| Formula | System | Functional | Rise of the MoF (at 14.61 fs) [Å] | Rise of the MoF (at 29.61 fs) [Å] | Rise of the MoF (at 46.19 fs) [Å] | Rise of the MoF (at 64.3 fs) [Å] | Rise of the MoF (at 85.42 fs) [Å] | Rise of the MoF (at 114.84 fs) [Å] |
|---|---|---|---|---|---|---|---|---|
| F-modified Mo(110) (3.6 F nm⁻² added to the bare surface) | recoil ejection of MoF from the surface, single trajectory, E_recoil = 9.093 eV, whole-group kick of MoF (shared ligands counted) outward along the surface normal, 10 Mo-Mo + 2 F-Mo anchoring bonds, Mo depth 1.43 Å below the highest atom, 0.84 nm² cell at 0 K | r2SCAN molecular dynamics | 0.55 | 1.06 | 1.55 | 2.03 | 2.50 | 3.04 |